First-principles data

(101) face of α-cristobalite (SiO₂) bearing 4.9 single silanols (≡Si–OH) per square nanometre, reaction O-SiH2(NMe2)* + H2O → O-SiH2(OH)* + HNMe2 (co-reactant's ligand exchange; following O-H* + SiH2(NMe2)2 → O-SiH2(NMe2)* + HNMe2; the grafted Si is bonded to one O of the surface), cell area 1.63 nm² by HSE06-D3(BJ)//r2SCAN+rVV10 with a CCSD(T) cluster correction (remark: r2SCAN+rVV10 missed its lab check on barriers) => transition-state energy above the adsorbed reactants 0.75 eV, energy of the activated complex with the isolated reactants taken as zero 0.06 eV, reverse activation barrier E_a,r with respect to the adsorbed products 0.79 eV, effective barrier with desorption included (largest climb from any state to a later one along the reaction path) 0.75 eV
otherwise H-passivated 4H-SiC (11-20) surface, reaction AlCl3(g) → AlCl2* + Cl* (dissociative adsorption; AlCl2 goes to the C atom and Cl to the Si atom) at two bonded surface atoms (bare Si and bare C), cell area 1.07 nm² by RPBE//r2SCAN+rVV10 (remark: r2SCAN+rVV10 missed its lab check on barriers; a higher saddle may lie on the way; the saddle covers only a later part of the step) => E_TS − E_IS (activation barrier from the start of the path) 0.00 eV, energy of the activated complex with the isolated reactants taken as zero -1.56 eV
hydrogen-terminated silicon (110) with one Si-H bond per top-layer atom, etch step F2(g) → F (on the site's neighbour Si) + F (on the site's own Si), with the surface's Si-Si parted (the first reaction of F2 near the Si-Si back bond of (*Si)(*SiH)SiF2; once the site has reacted with 1 HF), cell area 1.25 nm² by HSE06-D3(BJ)//r2SCAN+rVV10 (remark: r2SCAN+rVV10 missed its lab check on barriers; another bond may react more easily; its electronic state is in doubt; the saddle may be that of another motion) => intrinsic activation barrier (referenced to the adsorbed reactants) 0.00 eV, transition-state energy minus the sum of the isolated reactant energies -0.04 eV, activation energy of the reverse reaction 7.30 eV, overall energy barrier (largest rise from any state to a later one) 0.00 eV
β-Si3N4(0001) with 6.0 NH2 and 6.0 NH per nm², reaction B-N-H* + SiH2Cl2 → B-N-SiH2Cl* + HCl (next cycle's ligand exchange; following N-H* + BCl3 → N-BCl2* + HCl and then N-BCl2* + NH3 → N-BCl(NH2)* + HCl and then N-BCl(NH2)* + NH3 → N-B(NH2)2* + HCl; the grafted B is bonded to one NH of the surface), 1.50 nm² cell by rev-vdW-DF2//r2SCAN+rVV10 (remark: r2SCAN+rVV10 missed its lab check on barriers) => transition-state energy above the adsorbed reactants 0.46 eV, energy of the activated complex with the isolated reactants taken as zero -0.17 eV, reverse activation barrier E_a,r with respect to the adsorbed products 0.69 eV, effective barrier with desorption included (largest climb from any state to a later one along the reaction path) 1.12 eV
F-terminated m-HfO₂(-111) (18.3 F nm⁻²), ligand transfer F* + PCl3 → Cl* + PFCl2, which hands Cl to a top Hf atom (originally bonded to 5 F and 3 O), 1.31 nm² supercell by rev-vdW-DF2//r2SCAN+rVV10 (remark: r2SCAN+rVV10 missed its lab check on barriers; a lower path may exist; the starting site has a lower form; the surface is metastable, as it has a lower form) => ΔE‡ relative to the adsorbed state 1.33 eV, relative energy of the transition state, with the separated reactants as zero 0.99 eV, reverse barrier height referenced to the adsorbed products 0.64 eV
Si0.5Ge0.5(100)-(2×1), with one H on each dimer atom, etch step (*Si)GeH3 → *SiH + GeH2(g) (GeH2 leaving; once the site has reacted with 2 H2), at the Ge that starts bonded to H at 1.53, H at 1.53, H at 1.54 and Si at 2.40 Å, whose 1.53 Å bond breaks, whose 2.40 Å bond breaks, 1.22 nm² cell by RPBE//r2SCAN+rVV10 (remark: r2SCAN+rVV10 missed its lab check on barriers; a lower path may exist; one random arrangement of the alloy; the saddle covers only part of the step) => reaction barrier height 1.26 eV, effective barrier (largest energy rise from an earlier to a later state along the pathway, including desorption) 1.26 eV
(110) face of germanium capped with hydrogen atoms, reaction Si2Cl6(g) + H* → SiCl3* + SiHCl3(g) (exchange with a surface group; the two bonds swap partners) at a surface Ge atom, 1.36 nm² supercell by RPBE//r2SCAN+rVV10 (remark: not checked against measurements) => transition-state energy relative to the adsorbed state 3.04 eV, ΔE‡ measured from the infinitely separated reactants 3.25 eV, E_b,rev referenced to the adsorbed products 2.98 eV, overall reaction barrier, maximum energy rise from any state to a subsequent state, including product desorption 3.25 eV
otherwise unpassivated GaN(11-20) surface, reaction Cl* + H* → HCl(g) (recombinative desorption) at two bonded surface atoms (Ga-Cl and N-H), 1.14 nm² supercell by rev-vdW-DF2//r2SCAN+rVV10 (remark: r2SCAN+rVV10 missed its lab check on barriers; other bonds change too; the saddle covers only part of the step) => forward activation energy 1.86 eV, activation energy of the reverse reaction starting from an intermediate 1.91 eV, overall reaction barrier, maximum energy rise from any state to a subsequent state, including product desorption 2.22 eV
amorphous ZrO2 network, reaction Zr-O + H2S → Zr-SH + H-O of one molecule with one Zr-O bond, single 2.01 Å bond picked for low TS energy, attacked Zr 6-fold coordinated by O, leaving O 3-fold coordinated by Zr with its other bonds at 99° and 151° to this one by r2SCAN+rVV10 (remark: barely checked against measurements; a learned potential made the glass; other bonds change too; probably about 0.2 eV too low, to judge by coupled cluster on molecules; the search is unsure in glasses with a metal; the highest of 2 saddles; includes the molecule's move from another atom, where it may react more easily; next to no barrier is left with zero-point energy; the attacked bond doesn't fully break; a higher saddle may lie on the way) => barrier height from the molecule's lowest-energy configuration adjacent to the bond 0.03 eV
hydroxylated α-Al₂O₃(0001) surface with 15.3 nm⁻² of bridging OH, reaction OH* + N2H4 → NHNH2* + H2O (surface group's replacement), cell area 1.37 nm² by HSE06-D3(BJ)//r2SCAN+rVV10 (remark: not checked against measurements; a higher saddle may lie on the way; the product isn't quite the equation's) => transition-state energy above the adsorbed reactants 3.13 eV, energy of the activated complex with the isolated reactants taken as zero 2.46 eV, reverse activation barrier E_a,r with respect to the adsorbed products 0.31 eV